Calculated properties

1. C10H7BF2N2O2 in P-1: r2SCAN+rVV10 shifted to the HSE06 gap computed offset of the absorption onset above the band gap 0.06 eV, direct absorption onset at α = 10 μm⁻¹ 3.32 eV, direct-transition absorption coefficient α(589 nm) 0.00 per μm, ideal solar cell efficiency for a 0.5 μm thick absorber with direct absorption only 2.6 %
2. FrAsH in C2/m: r2SCAN+rVV10 shifted to the HSE06 gap computed offset of the absorption onset above the band gap 0.51 eV, direct absorption onset at α = 10 μm⁻¹ 3.15 eV, direct-transition absorption coefficient α(589 nm) 1.8 per μm, ideal solar cell efficiency for a 0.5 μm thick absorber with direct absorption only 16.4 %
3. Rb2CdSiTe4 in I-42m: r2SCAN+rVV10 shifted to the HSE06 gap computed offset of the absorption onset above the band gap 0.66 eV, direct absorption onset at α = 10 μm⁻¹ 2.96 eV, direct-transition absorption coefficient α(589 nm) 0.0070 per μm, ideal solar cell efficiency for a 0.5 μm thick absorber with direct absorption only 10.7 %
4. Cs2CePuSe4 in P2/m: r2SCAN+rVV10 shifted to the HSE06 gap computed offset of the absorption onset above the band gap 0.02 eV, direct absorption onset at α = 10 μm⁻¹ 4.23 eV, direct-transition absorption coefficient α(589 nm) 0.00 per μm, ideal solar cell efficiency for a 0.5 μm thick absorber with direct absorption only 6.6 %